{"formula": "organosilicate glass (SiCOH) with two methyl groups to three Si (modelled as Si27C18O45H54)", "case": "one CH4 molecule, at one cell's bottleneck, centred 1.77 Å from the nearest atom of the undisturbed glass, closest contact H to H 2.15 Å", "xc": "r²SCAN+rVV10", "remark": "not checked against measurements; the glass is a bond-switching model; the gas only turns or shifts at the saddle; one of the path's saddles is unconfirmed, so the barrier may be too low; a lower path may be missing; the top is approximate, as no saddle converged", "Ea for permeation (highest transition state on the easiest route through the glass vs. the free gas) [eV]": 0.13, "activation energy for diffusion, from the most stable site to the top of the easiest path through the glass [eV]": 0.40, "zero-point contribution to the permeation barrier [eV]": 0.07}